Computed values

* RuH2* → RuH* + H* on Ru(0001): harmonic transition-state theory on RPBE//rev-vdW-DF2 log10 kf(200 °C) in s⁻¹ 12.0, log10 kf(300 °C) in s⁻¹ 12.2, log10 kf(400 °C) in s⁻¹ 12.3, log10 kb (s⁻¹ per site, unit coverages) at 300 °C 11.1
* the reaction N(CH3)2* → CH3NCH2* + H* on Ir(111): harmonic transition-state theory on RPBE//rev-vdW-DF2 log10 kf(200 °C) in s⁻¹ 8.9, log10 kf(300 °C) in s⁻¹ 9.6, log10 kf(400 °C) in s⁻¹ 10.1, log10 kb (s⁻¹ per site, unit coverages) at 300 °C 5.1
* the reaction AlH(CH3)F* → AlH(CH3)* + F* on Al/Ir-terminated IrAl(110): harmonic transition-state theory on optB88-vdW//rev-vdW-DF2 (remark: the same calculation in rev-vdW-DF2 missed its lab check on barriers; a bond is so stretched that an adsorbate may be little more than its pieces; the saddle has no imaginary mode on a rigid slab) log10 kf(200 °C) in s⁻¹ 1.3, log10 kf(300 °C) in s⁻¹ 3.4, log10 kf(400 °C) in s⁻¹ 4.9, log10 kb (s⁻¹ per site, unit coverages) at 300 °C 10.6
* Si3H8(ads) → SiH3SiH2(ads) + SiH3(ads) on mixed-terminated (Co/Si) CoSi(100): harmonic transition-state theory on r2SCAN+rVV10//rev-vdW-DF2 (remark: the same calculation in rev-vdW-DF2 missed its lab check on barriers; an adsorbate has partly split; it probably has a faster way to split; the slab's lower magnetic state isn't used) log10 kf(200 °C) in s⁻¹ 7.6, log10 kf(300 °C) in s⁻¹ 8.5, log10 kf(400 °C) in s⁻¹ 9.2